DFT results

[TM] intermetallic RuRh2NiAl4 (Amm2, no. 38), Ni_Rh^0 (site 1 of 2), 32-atom cell, from the pure elements (remark: doubtful: it includes the strain energy of another functional's geometry): E_form = 1.2 eV
[optB86b-vdW] ScAl2N3 (scandium aluminum nitride) (P3m1, no. 156), Sc_Al^0 (site 3 of 4), 48-atom cell, from the pure elements (remark: doubtful: it includes the strain energy of another functional's geometry): E_form = -0.2 eV
[r²SCAN+D3(BJ)] Pt2Se3Te (P3m1), neutral Pt vacancy (site 2 of 4), 36-atom cell, from the pure elements: E_form = 2.3 eV
[PBEsol] In3GaP4 (indium gallium phosphide) (Pmm2, no. 25), Va_Ga^0, 32-atom cell, from the pure elements (remark: doubtful): E_form = 4.4 eV
[PET-OMat-S (machine-learned potential)] In2Ga2P3As (Pm, no. 6), Ga_P^0 (site 3 of 6), 32-atom cell, from the pure elements: E_form = 2.0 eV
[PET-OMat-S (machine-learned potential)] RbMnSe2 (I-4m2), neutral Rb vacancy, 36-atom cell, from the pure elements: E_form = 2.1 eV
[MACE-MPA-0 (machine-learned potential)] Sr3Ca2Sb3 (P63/mcm), neutral Sr-on-Ca antisite, 32-atom cell, from the pure elements: E_form = 0.0 eV
[PBEsol] ScInGaN3 (scandium indium gallium nitride) (P3m1, no. 156), Va_Ga^0 (site 2 of 2), 36-atom cell, from the pure elements (remark: doubtful: the cell isn't fully relaxed): E_form = 6.6 eV